{"formula": "Ra₆AgS₅ (151) surface", "sg": "Cmcm, orthorhombic", "xc": "r2SCAN+rVV10", "vacuum work function [eV]": 1.79}
{"formula": "Hf₂TaW₃ (10-12) surface", "sg": "P-3m1, trigonal", "xc": "r2SCAN", "vacuum work function [eV]": 3.74}
{"formula": "Ba2IrO4", "sg": "I4/mmm", "case": "(001) surface", "xc": "r2SCAN", "vacuum work function [eV]": 1.91}
{"formula": "uranium(III) nitride (01-12) surface", "sg": "R-3m, rhombohedral", "xc": "r2SCAN+rVV10", "vacuum work function [eV]": 2.57, "expt.": "UN (Fm-3m): work function 3.1 eV (thermionic emission)"}